Computed values

Formula	Case	Functional	Remark	Impurity segregation energy with respect to the substitutional position in bulk Rh (negative = attractive) [eV]
Al at the Σ11 (113)[1-10] symmetric tilt grain boundary in fcc Rh	substituting on the most compressed Rh site, one solute atom per 0.84 nm²	r2SCAN	this method missed its lab check	0.00